Task: estimate the GGA-PBEsol result for cubic ZnAgHfMg (F4̄3m).
Answer: density of states within about 0.2 eV of the Fermi level 0.397 states/eV per atom, mean Fermi velocity 6.452 10⁵ m/s, shear modulus (Hill average) 43.95 GPa, Young's modulus (Hill average) 115.2 GPa, elastic constant C11 131.8 GPa and elastic constant C12 86.52 GPa

Task: estimate the LDA result for orthorhombic Pt₄VMnTa₂ (Cmmm).
Answer: density of states within about 0.2 eV of the Fermi level 0.718 states/eV per atom, spin polarisation near the Fermi level 7.73 % and largest spin moment on one atom 2.547 μB

Task: estimate the GGA-PBEsol result for rhombohedral Zn₄SnSe₂Te₃ (R3m).
Answer: density of states within about 0.2 eV of the Fermi level 0.162 states/eV per atom

Task: estimate the r²SCAN result for rhombohedral GaV₃O₆ (R3).
Answer: density of states within about 0.2 eV of the Fermi level 0.341 states/eV per atom, spin polarisation near the Fermi level 100 % and largest spin moment on one atom 1.667 μB

Task: estimate the GGA-PBEsol result for cubic WSc₃O (Pm3̄m).
Answer: density of states within about 0.2 eV of the Fermi level 0.539 states/eV per atom, shear modulus (Hill average) 72.28 GPa, Young's modulus (Hill average) 183.8 GPa, elastic constant C11 204.1 GPa, elastic constant C12 98.97 GPa and elastic constant C44 89.49 GPa

Task: estimate the r²SCAN result for tetragonal ZrTiGe (I4/mmm).
Answer: density of states within about 0.2 eV of the Fermi level 0.647 states/eV per atom, Drude plasma energy (mean over directions) 4.078 eV, Drude plasma energy (in the basal plane) 4.449 eV, Drude plasma energy (along c) 3.209 eV, resistivity times mean free path, ρλ (mean over directions) 13.79 10⁻¹⁶ Ω m² and resistivity times mean free path, ρλ (in the basal plane) 11.91 10⁻¹⁶ Ω m²

Q: What does AM05 give for orthorhombic MoWV₂Si₄ (Pmm2)?
A: The density of states within about 0.2 eV of the Fermi level is 0.696 states/eV per atom.

Task: estimate the rSCAN result for trigonal Ag₂LaBaSb₂ (P3̄m1) (same cell size and shape as BaLaPd₂Sb₂).
Answer: density of states within about 0.2 eV of the Fermi level 0.488 states/eV per atom

Task: estimate the r2SCAN+D3(BJ) result for rhombohedral LaBaTe₂ (R3̄m) (-1% (0001) biaxial strain).
Answer: density of states within about 0.2 eV of the Fermi level 0.492 states/eV per atom, mean Fermi velocity 5.379 10⁵ m/s, energy relative to the unstrained cell 1.336 meV/atom and mean in-plane stress, positive in tension -0.573 GPa

Q: What does optB86b-vdW give for monoclinic Ta₂Ti₂C₃ (C2/m) (same cell size and shape as Cr₂Ta₂C₃)?
A: The density of states within about 0.2 eV of the Fermi level is 0.202 states/eV per atom.

Task: estimate the AM05+SOC result for cubic V₄MoSc (F4̄3m) (same cell size and shape as ScMoCr₄).
Answer: density of states within about 0.2 eV of the Fermi level 1.671 states/eV per atom

Q: What does r²SCAN give for tetragonal Mn₃VNb₂ (P4/mmm) (+1% (110) biaxial strain)?
A: The density of states within about 0.2 eV of the Fermi level is 0.294 states/eV per atom, the energy relative to the unstrained cell is 3.197 meV/atom and the mean in-plane stress, positive in tension is 3.775 GPa.

Q: What does LDA give for cubic Mo₂WNb (F4̄3m)?
A: The density of states within about 0.2 eV of the Fermi level is 0.483 states/eV per atom and the mean Fermi velocity is 7.284 10⁵ m/s.

Q: What does r²SCAN give for CaMgAu2 (P4/mmm) (+2.4% shear strain between [100] and [001])?
A: The density of states within about 0.2 eV of the Fermi level is 0.381 states/eV per atom, the mean Fermi velocity is 8.649 10⁵ m/s, the energy relative to the unstrained cell is 0.936 meV/atom and the shear stress is 0.628 GPa.

Task: estimate the r²SCAN result for orthorhombic GaZnTiAl (Pmmm).
Answer: density of states within about 0.2 eV of the Fermi level 0.276 states/eV per atom, mean Fermi velocity 6.839 10⁵ m/s, Drude plasma energy (mean over directions) 5.184 eV and resistivity times mean free path, ρλ (mean over directions) 14.57 10⁻¹⁶ Ω m²

Task: estimate the GGA-PBEsol result for cubic NiIrBa₂O₆ (Fm3̄m) (remark: doubtful).
Answer: density of states within about 0.2 eV of the Fermi level 0.333 states/eV per atom and largest spin moment on one atom 1.677 μB